First-principles data

## VMoN2 (Pmm2)
DFT-HSE06 results
calculated band gap: 0.00 eV

## NiCuAl4 (P3m1), biaxial ε_∥ = -3%, (10-10) plane
optB88-vdW results
calculated band gap: 0.00 eV